With r²SCAN+U, we obtain for MnRaO2 (space group P3_121) an absolute local spin moment on Mn including SOC of 3.82 μB.
Calculations on BaCuCmSe3 (space group Cmcm) with r²SCAN+rVV10 yield a magnitude of the Cm spin magnetic moment with spin-orbit coupling of 6.53 μB.
With r2SCAN, we obtain for Mn3Ba2Sb2O2 (space group I4/mmm) an absolute local spin moment on Mn including SOC of 4.09 μB.
Calculations on PuLiKO3 (space group P2_1/m) with r²SCAN+U yield an absolute local spin moment on Pu including SOC of 3.34 μB and a net spin magnetic moment including spin–orbit interaction of 3.85 μB per formula unit.